{"compound": "amorphous SiO2 with 4.1 OH per nm²", "system": "(1-ethyl-1,4-cyclohexadiene)(ethylbenzene)ruthenium adsorbed on a full inhibitor layer of butylphosphonic acid (bound by BuPO3H2 + OH* → PC4H10O3* + H2O; 3.4 per nm²), 1.45 nm² cell", "method": "transition-state theory on optB88-vdW//r2SCAN+rVV10", "remark": "not checked against measurements; one patch of a glass that a learned potential made; the slab has a lower form; with estimated vibrations", "Arrhenius parameter Ea of molecular desorption at 250 °C [eV]": 1.01, "150 °C rate constant for desorption as the intact molecule, as log10(k/s⁻¹)": 7.0, "250 °C rate constant for desorption as the intact molecule, as log10(k/s⁻¹)": 9.4, "350 °C rate constant for desorption as the intact molecule, as log10(k/s⁻¹)": 10.9}
{"compound": "amorphous Si₃N₄, surface groups: 4.3 NH₂/nm² + 4.3 NH/nm²", "system": "RuO4 adsorbed on a full inhibitor layer of butylamine (bound by BuNH2 → C4H11N*; 1.7 per nm²), surface cell area 1.16 nm²", "method": "transition-state theory on HSE06-D3(BJ)//r2SCAN+rVV10", "remark": "not checked against measurements; one patch of a glass that a learned potential made; the adsorbed precursor is ionized, so this holds only at about one per cell; the slab has a lower form; with estimated vibrations", "Arrhenius parameter Ea of molecular desorption at 250 °C [eV]": 0.97, "150 °C rate constant for desorption as the intact molecule, as log10(k/s⁻¹)": 3.8, "250 °C rate constant for desorption as the intact molecule, as log10(k/s⁻¹)": 6.1, "350 °C rate constant for desorption as the intact molecule, as log10(k/s⁻¹)": 7.5}